Computed values

tetragonal SrTiO3 (I4/mcm), Al on Ti's site next to interstitial H, charge 0, C1 but nearly Cs symmetry, local vibrational mode: the highest of 3, mainly a stretch of O-H; r2SCAN (remark: the perfect host has unstable modes in r2SCAN); wave number within the harmonic approximation: 3593 1/cm; harmonic vibrational frequency of the deuterated defect (H → D): 2615 1/cm; ¹⁸O-labelled mode wavenumber in the harmonic approximation (label replacing one ¹⁶O at 0.97 Å from the H of the defect): 3582 1/cm
C-type Y2O3, native O interstitial paired with the H interstitial, charge +1, C1 symmetry, local vibrational mode: the 3rd highest of 4, mainly a stretch of O-O; RPBE at r²SCAN's lattice (remark: its lab check passed, but had no case like this; the structure may be metastable in r2SCAN); wave number within the harmonic approximation: 871 1/cm
β-Si3N4(10-10) with NH2 and NH coverages of 4.5 and 4.5 nm⁻², band of the rock of CH3 bonded to Si (the highest in wavenumber of 3 such; 3 modes per cell) at the reacting site after the step N-H* + SiMe3(NMe2) → N-SiMe3* + HNMe2, cell area 1.3 nm²; r²SCAN+rVV10 (remark: such values missed their lab check in r2SCAN+rVV10; the product may have lower forms); harmonic freq. (intensity-weighted avg.): 855 1/cm; ν̃_harm with H replaced by ²H: 733 1/cm
Ge(001)-(2×1) slab with the remaining surface sites passivated by hydrogen, band of the scissor of BH2 bonded to two Ge (one mode per cell) at the reacting site after the step B2H6(g) → BH3* + BH3(g) (at the two atoms of one dimer (bare Ge and bare Ge)), cell area 2.6 nm²; rev-vdW-DF2 (remark: the product may have lower forms); wave number (harmonic): 1021 1/cm
Rh(111) with no preadsorbed species, gain peak (mostly the scissor of NH2 bonded to two Rh) in the infrared difference spectrum (after less before, reacting groups only, field normal to the surface, 20 cm-1 line width) of the step N2H4 → NH2* + NH2* (N2H4 dissociates at its N-N bond), cell area 1.0 nm²; r²SCAN+rVV10 (remark: such values missed their lab check in r2SCAN+rVV10; the product may have lower forms); wave number (harmonic): 1522 1/cm
hydroxylated α-Al2O3(1-102) surface with 4.1 terminal and 4.1 bridging OH groups per nm², band of the bend of OH bonded to three Al (the 3rd highest in wavenumber of 4 such; one mode per cell) at the reacting site after the step O-H* + SiMe3(NMe2) → O-SiMe3* + HNMe2, cell area 1.2 nm²; r²SCAN+rVV10 (remark: such values missed their lab check in r2SCAN+rVV10; the product may have lower forms); wave number (harmonic): 1112 1/cm; ν̃_harm with H replaced by ²H: 801 1/cm
romarchite (SnO), N incorporated on the O sublattice paired with F incorporated on the O sublattice, charge 0, C2 symmetry, local vibrational mode: the only one; r2SCAN (remark: its lab check passed, but had no case like this); wave number within the harmonic approximation: 581 1/cm; harmonic vibrational frequency (72-site supercell, single k-point): 574 1/cm; harmonic frequency ω with nitrogen-15 substituted for the defect's nitrogen-14 atom: 568 1/cm
alpha-cristobalite SiO2 (101) surface carrying 4.9 × 10¹⁴ single silanols/cm², band of the Si-O stretch of OH bonded to Si (mixed with the motion of the slab's own bonds; bend of OH bonded to Si; the higher in wavenumber of 2 such; 2 modes per cell) at the reacting site before the step O-MoCl4* + BEt3 → O-MoEtCl3* + BEt2Cl (earlier: MoCl5 binds at O-H and loses Cl as HCl), cell area 1.6 nm²; rev-vdW-DF2 (remark: such values missed their lab check in r2SCAN+rVV10); harmonic freq. (intensity-weighted avg.): 948 1/cm